## BiAuO3 [Pnma]
DFT-r2SCAN results
ρ: 10.08 g/cm³
cohesive energy: 3.57 eV/atom

## TiAu2Zn [P4/mmm]
DFT-r2SCAN results
magnetic moment per atom: 0.00 μB/atom

## K$_3$Au$_3$P$_2$ [R-3m]
DFT-HSE06 results
computed E$_g$^dir: 1.71 eV

## Zn$_2$GaSbO$_6$ [R3]
DFT-r2SCAN results
m*$_{DOS}$,e: 0.24 m₀
smallest principal value of the conduction-band effective mass tensor: 0.25 m₀
heaviest principal electron mass: 0.25 m₀
energy of the next band above the CBM at the same k-point, relative to the CBM: 4.43 eV
density of states effective mass of holes m$_{dh}$: 7.05 m₀
hole effective mass in the lightest direction: 2.83 m₀